DFT results

Pr2MgPdO6 (P21/c) by DFT-r2SCAN -> formation enthalpy -2.67 eV per atom
Ti2BiO (#11) by r2SCAN+rVV10 -> formation enthalpy -1.39 eV per atom
GaSi7Te2 (#36) by r2SCAN+D4 -> formation enthalpy -0.05 eV per atom
NaRu4Ga2Al3 (#123) by r2SCAN+rVV10 -> formation enthalpy -0.47 eV per atom
LiHg2InTe4 (I-42m) by r2SCAN+rVV10 -> formation enthalpy -0.45 eV per atom
LiZn2InSe4 (#31) by DFT-HSE06 -> formation enthalpy -0.94 eV per atom
Mg2CuZn3 (#194) by DFT-r2SCAN -> formation enthalpy -0.20 eV per atom
B2AsP (#122) by r2SCAN+rVV10 -> formation enthalpy -0.30 eV per atom
CsTa13GaBi4 (#10) by DFT-r2SCAN -> formation enthalpy -0.05 eV per atom
Pd3Au7 (Cm) by DFT-r2SCAN -> formation enthalpy -0.07 eV per atom
Os2As2TeSe (#4) by r2SCAN+rVV10 -> formation enthalpy -0.21 eV per atom
Li3Bi (Pm-3m) by DFT-HSE06 -> formation enthalpy -0.35 eV per atom; vs experiment: Li3Bi (BiF3 type (D0_3), Fm-3m): formation enthalpy = -224 kJ/mol, or -0.581 eV/atom (298 K)
Lu15BiO24 (#148) by DFT-r2SCAN -> formation enthalpy -3.67 eV per atom
KIr4Si3 (#123) by DFT-r2SCAN -> formation enthalpy -0.52 eV per atom
LiZr2Ge2PS (#129) by DFT-r2SCAN -> formation enthalpy -1.08 eV per atom
Sc2PS (#166) by DFT-r2SCAN -> formation enthalpy -1.97 eV per atom